First-principles data

Formula & Symmetry & System & expt. & Theory & Remark & Result \\
\hline
PdPt3Sc4O14 & Pmna & - & - & DFT-r2SCAN & - & shear modulus 115 GPa; modulus of elasticity 294 GPa \\
KLaNb$_{4}$O$_{12}$ & Amm2, No. 38 & - & - & DFT-r2SCAN & - & volume per atom 13.8 Å3/atom \\
HfMnO$_{3}$ & Ibca, No. 73 & - & - & r²SCAN+U & - & formation energy -3.10 eV per atom \\
H$_{8}$Ni$_{7}$ & Fm$\bar{3}$m, No. 225 & - & - & DFT-r2SCAN & - & shear modulus 78 GPa; modulus of elasticity 206 GPa \\
AsBiO$_{3}$ & P2$_{1}$/c, No. 14 & - & - & r²SCAN+D4 & - & formation energy -1.29 eV per atom \\
Hg$_{3}$O$_{14}$Ta$_{3}$TiTl & R$\bar{3}$m, No. 166 & - & - & r²SCAN+rVV10 & - & volume per atom 12.7 Å3/atom \\
Ba$_{3}$InO$_{9}$Ru$_{2}$ & P6$_{3}$/mmc, No. 194 & interstitial He atom & - & DFT-r2SCAN & in a cell of 30 atoms & interstitial helium binding energy -1.35 eV; relaxation volume Ω$_{rel}$ of an interstitial helium atom 4.8 Å3 \\
Hf2Zr3Ge5 & Pnma & - & - & DFT-r2SCAN & - & bulk modulus K 134 GPa \\
Ca$_{16}$O$_{32}$PoSi$_{7}$ & Pm, No. 6 & - & - & PBE0 & - & formation energy -3.04 eV per atom \\
AgCdCuGeSe$_{4}$ & I$\bar{4}$, No. 82 & - & - & r²SCAN+rVV10 & - & shear modulus 18 GPa; modulus of elasticity 49 GPa \\
LaNiSb & P63/mmc & (10-11) surface, no spin & - & DFT-r2SCAN & - & workfunction 3.17 eV \\
BaBeSiO2F4 & P21 & - & - & DFT-HSE06 & - & calculated electronic band gap 7.58 eV \\
BeCMg & P6$_{3}$/mmc, No. 194 & (10$\bar{1}$2) surface plane & - & DFT-r2SCAN & - & E$_{surf}$ 1.57 J/m^2 \\
nickel oxide & Fm$\bar{3}$m, No. 225 & - & bulk modulus = 196 GPa (NaCl type, mean cation polyhedral modulus, equals crystal's by symmetry) & DFT-r2SCAN & - & bulk modulus K 218 GPa \\
Ir6ZnAl5 & Cmmm & - & - & DFT-r2SCAN & - & formation energy -0.95 eV per atom \\
Ag$_{2}$MgSnTe$_{4}$ & I$\bar{4}$2m, No. 121 & - & - & r²SCAN+rVV10 & - & volumetric mass density 5.46 g cm⁻³; decomposition energy (negative if stable) 42 meV atom⁻¹; atomisation energy per atom 3.04 eV per atom \\
Au$_{4}$C$_{6}$Ta$_{3}$Ti$_{6}$ & R3m, No. 160 & - & - & DFT-r2SCAN & - & volume per atom 13.3 Å3/atom \\
TlGdSe2 & R-3m & - & - & DFT-r2SCAN & - & shear modulus 24 GPa; modulus of elasticity 61 GPa \\
CoCu$_{2}$La$_{2}$O$_{10}$Sr$_{2}$ & I4/mmm, No. 139 & - & - & DFT-r2SCAN & - & formation energy -2.25 eV per atom \\
As$_{2}$Sb$_{2}$Te$_{3}$ & P$\bar{3}$m1, No. 164 & - & - & r²SCAN+rVV10 & - & net magnetization 0.00 μB per atom \\
CuLiS$_{4}$SiZn & I$\bar{4}$, No. 82 & - & - & DFT-HSE06 & - & volume per atom 18.9 Å3/atom \\
Ga$_{2}$HgTi & P4/mmm, No. 123 & (110) surface plane & - & DFT-r2SCAN & - & E$_{surf}$ 0.89 J/m^2 \\
Ca$_{3}$InTe$_{4}$ & P4/nmm, No. 129 & - & - & DFT-r2SCAN & - & volume per atom 32.1 Å3/atom \\
alpha-magnesium pyrovanadate & P2$_{1}$/c, No. 14 & (010) surface plane & - & DFT-r2SCAN & - & adsorption energy of atomic hydrogen on a surface anion -0.16 eV \\